First-principles data

monoclinic ordered Ge0.3125Si0.6875 (Pm, No. 6), -1% equibiaxial strain in (001) by DFT-PBE → calculated band gap 0.38 eV